[AM05] rocksalt hafnium nitride, (001) surface, 4.5 Å slab (remark: doubtful: it includes the strain energy of another functional's geometry): surface energy per unit area = 1.6 J/m²
[rev-vdW-DF2] FePTe3 in C2/m, freestanding sheet, 1L: electron affinity χ = 4.9 eV